compound, system, functional, remark, hole conductivity effective mass [m_e], unscreened plasma frequency [eV]
"Mg-substituted BP (F-43m, B-site dopant fraction 6.25%, dopant concentration 2.7×10²¹ cm⁻³)", "non-SOC calculation, ordered array of neutral impurities, host at its undoped r2SCAN lattice constants", TASK on r²SCAN geometries, "the same calculation in HSE06 missed its lab check; the band is ill-defined at some k-points; the mass is rough, as the band is strongly mixed", 0.466, 2.82
AlSb (F-43m) at a substitutional Be doping level of 2.7×10²⁰ cm⁻³ (Al-site dopant fraction x = 1.56%), "ordered neutral dopants, r2SCAN+rVV10 lattice parameters of the pristine host, spin-orbit coupling neglected", LAK on r²SCAN geometries, the same calculation in HSE06 missed its lab check, 0.409, 0.950
SiGe (F-43m) at a substitutional Be doping level of 3.7×10²⁰ cm⁻³ (Si-site dopant fraction x = 1.56%), "ordered alloy, periodic dopants in charge state q = 0, undoped lattice parameters from r2SCAN, w/o SOC", DFT-r2SCAN, the same calculation in HSE06 missed its lab check, 0.328, 1.75
"c-BN:Be (F-43m) with Be_B on 6.25% of B sites, 5.3×10²¹ cm⁻³", "non-SOC calculation, ordered array of neutral impurities, host at its undoped r2SCAN lattice constants", HSE06 on r²SCAN geometries, this method missed its lab check, 0.752, 3.12